Task: estimate the harmonic transition-state theory on optB88-vdW//rev-vdW-DF2 result for the dissociation of adsorbed H₂ into 2 adsorbed H on Al/Co-terminated CoAl(110) precovered with N(CH₃)₂ at 3.3 per nm² (supercell area of 0.91 nm²) (remark: the same calculation in rev-vdW-DF2 missed its lab check on clean surfaces' barriers; the saddle is mainly another motion than the bond's breaking).
Answer: log10(kf/s⁻¹) at 200 °C 10.5, log10(kf/s⁻¹) at 300 °C 10.7, log10(kf/s⁻¹) at 400 °C 10.9, log10 of the backward rate constant in site⁻¹ s⁻¹ at 300 °C and unit coverages 1.7 and log10 of the reactive sticking probability at 300 °C, assuming no blocking by the layer -1.2

Task: estimate the PBE0-D3(BJ)/SMD//B3LYP-D4 with no outer waters result for the aqueous conversion of [Ce(C2F3O2)(H2O)8]²⁺ (tricapped trigonal prismatic, doublet, ligand bound by 1 carboxyl O) to [Ce(C2F3O2)(H2O)7]²⁺ (dodecahedral, doublet, ligand bound by 1 carboxyl O) (balanced by liquid water; ligand, in any protonation state: trifluoroacetate) (remark: not checked against measurements).
Answer: ΔG° at 25 °C -9.9 kJ/mol

Q: What does HSE06 give for a Hf atom occupying a La lattice site adjacent to the H interstitial in hexagonal lanthanum(III) oxide (P3̄m1) (charge -1, spin 1/2, about Cs symmetry, nucleus: La with 7 O at 2.36 to 2.84 Å, 3.86 Å from the atom with the most spin) (remark: hardly checked against measurements for such a metal; a lower, rearranged state exists; the cell is far too small for this state; the orbital term is left out, and may be large; the isotropic part lacks core polarization)?
A: The eigenvalue of the ¹³⁹La hyperfine interaction tensor with the smallest absolute value is 0.73 MHz, the intermediate-magnitude principal value of the HFC tensor A(¹³⁹La) is -12.1 MHz and the ¹³⁹La A-tensor principal component (largest in magnitude) is -13.6 MHz.

Q: What does r2SCAN give for a Ga atom (bonded to 4 O; 3.91 Å from the defect) at an O vacancy holding one H (charge -1; as H on metal; the missing O was bonded to 2 In and 2 Zn; nearest metals Zn at 1.8 Å, Zn at 2.0 Å, In at 2.1 Å, In at 2.6 Å and Zn at 3.8 Å) in amorphous InGaZnO₄ (remark: not checked against measurements; a learned potential made the glass; it may ionize in a larger cell; metals trap two of the electrons, and in HSE06 such forms are almost never as stable as charge +1; without the cell's charged background, about 0.2 eV higher per unit of positive charge; with the core hole its sign may differ)?
A: The Ga 1s binding energy shift in the initial-state approximation, relative to the Ga mean in the pristine film is -0.06 eV and the initial-state ΔBE(Ga 1s) vs. the same atom without the defect is 0.09 eV.

Task: estimate the r²SCAN+rVV10 result for an isolated GaN(101̄0) slab of 6 cation planes built from the P6_3mc wurtzite phase (bare 2×1 supercell of 33 Å² with 1 Sc substituting for Ga, dopants at mid-film) (remark: not checked against measurements; the k-mesh can miss a band edge).
Answer: ionization energy of the surface with the higher vacuum level 5.95 eV, ionization energy of the surface with the lower vacuum level 5.87 eV, χ (face with higher E_vac) 3.93 eV, depth of the conduction band minimum below the lower of the two surface vacuum levels 3.85 eV and calculated electronic band gap (counting any surface states) 2.02 eV

Task: estimate the HSE06 on r²SCAN geometries result for a Zn atom (neighbours O at 1.88, 2.08 and 2.11 Å; H at 1.63 Å; nearest metal Ga at 2.66 Å; 1.35 Å from the defect) at an O vacancy holding one H (charge -1; as H on metal; the missing O was bonded to 2 Ga and 2 Zn; nearest metals Zn at 1.3 Å, Ga at 1.9 Å, Ga at 2.4 Å, Zn at 2.5 Å and Zn at 2.9 Å) in amorphous phase of In-Ga-Zn-O with 1:1:4 cation stoichiometry (remark: such values missed their lab check; a learned potential made the glass; metals trap two of the electrons, and in HSE06 such forms are almost never as stable as charge +1).
Answer: ⁶⁷Zn quadrupole coupling constant (C_Q) -34.9 MHz and EFG asymmetry parameter η 0.33

Task: estimate the HSE06 result for La on Hf's site next to P on Si's site in HfSiO4 (I41/amd) (in its lowest form at each charge) (remark: the supercell may bias an open shell's anisotropy; not checked against measurements).
Answer: minimum principal component of the elastic dipole tensor, charge state +1, Fermi level at the valence band maximum (positive for expansion) 19.7 eV, middle eigenvalue of the elastic dipole tensor, charge state +1, EF at the valence band maximum (positive for lattice expansion) 20.3 eV and largest eigenvalue of the defect force-dipole tensor at charge +1, with the Fermi level at the valence band edge (positive when the defect expands the lattice) 23.8 eV

Q: What does r²SCAN ΔSCF on r²SCAN+rVV10 geometries give for a C atom (in C7H9; bonded to 3 C, and to Ir of the surface) of the adsorbed product of the step Ru(EtCp)2 → Ru(EtCp)* + EtCp* on bare Ir(111) (coverage 0.98 per nm²) (remark: its lab check passed, but had no case like this; the product may have lower forms)?
A: The C 1s core-level binding energy relative to EF (calibrated against one experimental peak) is 284.34 eV.

Task: estimate the ωB97X-D3(BJ) result for the gas-phase formation of Ti(CH₃CH₂O)F₃ and HF from TiF₄ and CH₃CH₂OH by protonolysis.
Answer: new Ti–O bond length in the first product 1.74 Å, Mayer bond order of the first product's new titanium–oxygen bond 1.09, Hirshfeld charge q(Ti) in the first product 0.76 e, newly formed H–F bond distance in product 2 0.93 Å and MBO of the newly formed H–F bond in product 2 0.97

Q: What does RPBE//rev-vdW-DF2 give for the surface reaction CH₂C(O)O* + O* ⟶ CHC(O)O* + OH* on the Pt(111) slab?
A: The transition-state energy relative to the separately adsorbed reactants is 1.03 eV.

Q: What does r²SCAN on HSE06 geometries give for a Mg atom occupying an Al lattice site adjacent to an Y atom occupying an Al lattice site in aluminium nitride (charge 0, spin 1/2, about Cs symmetry, nucleus: Al with 4 N at 1.85 to 1.88 Å, 1.87 Å from the atom with the most spin, mean of 2 alike) (remark: the isotropic part lacks core polarization)?
A: The ²⁷Al Fermi contact coupling A_iso is -24.0 MHz and the ²⁷Al anisotropic hyperfine constant b (A∥ = a + 2b) is 0.49 MHz.

Q: What does rev-vdW-DF2 give for the surface reaction Rh(CH₂CHCH₂)(CO)₂* + H* ⟶ Rh(CO)₂* + CH₃CHCH₂* on the Rh(100) slab (remark: this method puts whole depositions too far uphill)?
A: The ΔEr (each adsorbed species calculated separately) is 0.05 eV.